| crystal | case | method | remark | result |
|---|---|---|---|---|
| Si vacancy with added 3 H near the interface of nitrided SiO2 on 4H-SiC(11-20) | interface 1, depth 2.2 Å on the 4H-SiC side | HISS | one site in one model; a broken-symmetry spin state; not checked against measurements | binding energy against dissociation into 3 free H atoms (positive = bound), with charge -1 conserved 12.85 eV |
| V_Si-3H complex near the HfO2/Si(001) interface | 3.1 Å below the upper HfO2/Si(001) interface (interface 1), in the Si | HISS | one site in one model; includes a wider rearrangement of the stack; its rebonding leaves an atom further out short of a bond; not checked against measurements | Eb relative to 3 isolated H atoms (Eb > 0 if bound), EF at the valence band maximum of Si 7.31 eV; energy released on binding 3 free H atoms, EF at mid-gap of Si 8.33 eV |
| Ga vacancy-3H complex in the near-interface region of Al2O3 on GaN(0001) | depth 3.4 Å in the GaN, Ga-polar (0001) face against Al2O3, interface 1 | HISS | one site in one model; the defect moves or rebonds away from this site; includes a wider rearrangement of the stack; not checked against measurements | binding energy against dissociation into 3 free H atoms (positive = bound), with charge +2 conserved 11.53 eV; binding energy against dissociation into 3 free H atoms (positive = bound), with charge +1 conserved 14.04 eV; binding energy relative to 3 free H atoms (positive if bound), Fermi level at the VBM of GaN 9.21 eV; energy released on binding 3 free H atoms, EF at mid-gap of GaN 13.79 eV |